First-principles data

With MS2, we obtain for TlAgMnSnCl6 [R3] a hole mass (harmonic mean over directions) of 0.839 m_e and a largest spin moment on one atom of 4.383 μB.

Calculations on NaBa4Ta3O12 [Im-3m] with r2SCAN+rVV10 (remark: doubtful) yield a hole mass (harmonic mean over directions) of 3.465 m_e.

Calculations on Pb₂Zn₂Se₃Te [C2, #5] with MN15-L (remark: doubtful) yield a hole mass (harmonic mean over directions) of 0.664 m_e.

With r2SCAN+D3(BJ), we obtain for C₆H₄BrAsO₂ [P1, #1] (pressure: 2 GPa) a hole mass (harmonic mean over directions) of 1.746 m_e.

With r2SCAN, we obtain for GaAl₅P₄As₂ [Cm, #8] (under biaxial strain of +1% in the (001) plane) a hole mass (harmonic mean over directions) of 0.370 m_e, an energy relative to the unstrained cell of 2.061 meV/atom and a mean in-plane stress, positive in tension of 1.550 GPa.

Calculations on MgGeO3 [Pbca] (-0.75% biaxial strain in the (001) plane) with r2SCAN+D3(BJ)-ATM yield a hole mass (harmonic mean over directions) of 6.332 m_e, an energy relative to the unstrained cell of 0.908 meV/atom and a mean in-plane stress, positive in tension of -1.744 GPa.

Calculations on pyrite-type SiN₂ (-1.2% uniaxial strain parallel to [001]) with mBEEF (remark: doubtful) yield a hole mass (harmonic mean over directions) of 0.721 m_e.

With r2SCAN, we obtain for Co₄As₄Te₃Se [R3, #146] a hole mass (harmonic mean over directions) of 0.330 m_e.

Calculations on bismuth dioxide [C2/c, #15] (under biaxial strain of -1.5% in the (100) plane) with optB88-vdW (remark: doubtful) yield a hole mass (harmonic mean over directions) of 3.556 m_e.

Calculations on Lu₃AlO₆ [Cmc2₁, #36] ((100) biaxial strain, ε∥ = +3.6%, ε⊥ = 0) with r2SCAN (remark: doubtful) yield a hole mass (harmonic mean over directions) of 1.789 m_e.

With mBJ, we obtain for germanium diselenide [I-42d, #122] (pressure: 4 GPa) a hole mass (harmonic mean over directions) of 0.451 m_e.

Calculations on CaZn2O3 [Immm] (on the lattice of SrZn2O3) with LDA yield a hole mass (harmonic mean over directions) of 1.115 m_e.